Computed values

formula; symmetry; case; functional; result; expt.
Mg3VO4; Pm-3m; Cr_V defect, 1 in 4; HSE; "theoretical max. energy gap near EF 2.405 eV; theoretical electronic gap between occupied and empty levels 2.405 eV; net spin magnetization integrated over the cell 1 μ_B; largest atomic spin magnetic moment 3.641 μ_B"; -
Y2MnZrS6; R3; -; r²SCAN; "theoretical max. energy gap near EF 1.688 eV; theoretical electronic gap between occupied and empty levels 1.688 eV"; -
diarsenic tritelluride (As2Te3); P-1; P_As defect (3-fold site), 1 in 20; MS1; "theoretical max. energy gap near EF 0.414 eV; theoretical electronic gap between occupied and empty levels 0.414 eV"; undoped As2Te3 (amorphous): optical gap = 0.82 eV (298 K, Tauc extrapolation, optical absorption)
MnZn2O3; Cc; -; r²SCANh; "theoretical max. energy gap near EF 1.415 eV; theoretical electronic gap between occupied and empty levels 1.415 eV; largest atomic spin magnetic moment 4.182 μ_B"; -
chalcopyrite silver selenogallate; I-42d; Sn_Se defect, 1 in 16; HSE; "theoretical max. energy gap near EF 0.633 eV; theoretical electronic gap between occupied and empty levels 0.633 eV"; undoped AgGaSe2 (chalcopyrite, I-42d): band gap = 1.8 eV (298 K, direct)
Ba3Gd4O9; R3; -; HISS; "theoretical max. energy gap near EF 5.132 eV; theoretical electronic gap between occupied and empty levels 5.132 eV; largest atomic spin magnetic moment 6.915 μ_B"; -
Ca2Al2Se5; P-3m1; neutral V_Se defect (6-fold site), 36-atom cell; PBEsol0; "theoretical max. energy gap near EF 0.884 eV; theoretical electronic gap between occupied and empty levels 0.000 eV"; -
IrPTe; Pbca; -; LDA; "theoretical max. energy gap near EF 0.800 eV; theoretical electronic gap between occupied and empty levels 0.800 eV"; -